1. AcCuOTe (No. 129), biaxially strained by -1% in the (001) plane: TM strain-induced change in total energy 1.823 meV per atom, average in-plane stress (tensile positive) -1.295 GPa
2. Ba2SeH2 (No. 139), biaxially strained by -1% in the (100) plane: WC strain-induced change in total energy 1.405 meV per atom, average in-plane stress (tensile positive) -0.870 GPa
3. Lu2BiAsO8 (No. 5), biaxially strained by +1.2% in the (001) plane: PET-OMat-S (machine-learned potential) (remark: doubtful: the cells may differ in a second way, such as a distortion that only some of them made, so their differences needn't come from the stated change) strain-induced change in total energy 1.508 meV per atom, average in-plane stress (tensile positive) 0.783 GPa
4. AlBAs2 (No. 115), +1.6% strain along [001], no Poisson relaxation: MS2 strain-induced change in total energy 2.861 meV per atom, uniaxial tensile stress (negative in compression) 3.182 GPa
5. ZrGeO4 (No. 65), biaxially strained by -0.8% in the (010) plane: rigid-ion Morse (force field) strain-induced change in total energy 3.400 meV per atom, average in-plane stress (tensile positive) -6.273 GPa
6. wurtzite ZnTe, +2.4% equibiaxial strain in (0001), other strain components zero: PET-OMat-S (machine-learned potential) strain-induced change in total energy 10.52 meV per atom, average in-plane stress (tensile positive) 2.280 GPa
7. Ge5SSe3Te (No. 160), biaxially strained by +1% in the (0001) plane: DFT (PBEsol) strain-induced change in total energy 1.514 meV per atom, average in-plane stress (tensile positive) 1.090 GPa
8. Mg2CdZnTe4 (Cm), -0.75% uniaxial strain along [010]: DFT (PBEsol) strain-induced change in total energy 0.229 meV per atom, uniaxial tensile stress (negative in compression) -0.305 GPa
9. Mg3STe2 (No. 164), biaxially strained by -1% in the (10-10) plane: r2SCAN meta-GGA strain-induced change in total energy 1.721 meV per atom, average in-plane stress (tensile positive) -1.205 GPa
10. tetragonal rutile VO2, +2% axial strain in the [110] direction: PET-OMat-S (machine-learned potential) strain-induced change in total energy 4.849 meV per atom, uniaxial tensile stress (negative in compression) 7.321 GPa
11. Al2AsSb (No. 115), biaxially strained by -2.4% in the (001) plane: PET-OMAD-S (machine-learned potential) strain-induced change in total energy 8.064 meV per atom, average in-plane stress (tensile positive) -2.121 GPa
12. Li3Cl2At (No. 44), biaxially strained by -2.4% in the (001) plane: r2SCAN meta-GGA strain-induced change in total energy 1.577 meV per atom, average in-plane stress (tensile positive) -0.453 GPa
13. MgZn2S2Se (No. 119), [110]–[001] shear strain: +0.75%: PET-MAD-S 1.6 (machine-learned potential) strain-induced change in total energy 0.145 meV per atom, shear stress 0.279 GPa
14. IrPtSn4 (P4/mmm), -0.8% biaxial strain in the (001) plane: r2SCAN meta-GGA strain-induced change in total energy 0.720 meV per atom, average in-plane stress (tensile positive) -0.922 GPa
15. O1-NiO2 (P-3m1), +1.2% shear strain between [1-100] and [0001]: DFT-LDA (remark: doubtful: it relaxed to a cell whose proportions differ from the given one's by over 8%) strain-induced change in total energy 0.059 meV per atom, shear stress 0.135 GPa
16. Li3NbO4 (No. 139), +1.5% equibiaxial strain in (110), other strain components zero: DFT-LDA strain-induced change in total energy 2.813 meV per atom, average in-plane stress (tensile positive) 4.353 GPa
17. Mg2SSe (P-4m2), -2.4% uniaxial strain along [001]: PET-MAD-S 1.6 (machine-learned potential) strain-induced change in total energy 1.176 meV per atom, uniaxial tensile stress (negative in compression) -0.623 GPa
18. MgZnCuInS4 (No. 82), [001]–[110] shear strain: +4.5%: r2SCAN meta-GGA strain-induced change in total energy 5.208 meV per atom, shear stress 1.754 GPa
19. BeZn4Se3Te2 (No. 44), -1.5% axial strain in the [010] direction: PET-OMat-S (machine-learned potential) strain-induced change in total energy 1.301 meV per atom, uniaxial tensile stress (negative in compression) -1.151 GPa
20. InAl2BN4 (P-42m), +2.4% uniaxial strain along [001]: r2SCAN meta-GGA strain-induced change in total energy 4.071 meV per atom, uniaxial tensile stress (negative in compression) 5.592 GPa
21. MnCo2Sn3 (No. 65), biaxially strained by +1% in the (100) plane: r2SCAN meta-GGA (remark: doubtful: the cells may be in different spin or electronic states, so their differences needn't come from the stated change) strain-induced change in total energy 2.565 meV per atom, average in-plane stress (tensile positive) -0.935 GPa
22. AgTlSe (No. 62), biaxially strained by -2.4% in the (010) plane: r2SCAN meta-GGA strain-induced change in total energy 4.158 meV per atom, average in-plane stress (tensile positive) -1.148 GPa
23. HfO2 (No. 29), +1% axial strain in the [100] direction: optPBE-vdW strain-induced change in total energy 0.953 meV per atom, uniaxial tensile stress (negative in compression) 2.910 GPa
24. Nb3Au2 (I4/mmm), +1.2% biaxial strain in the (001) plane: MACE-MPA-0 (machine-learned potential) strain-induced change in total energy 4.280 meV per atom, average in-plane stress (tensile positive) 3.171 GPa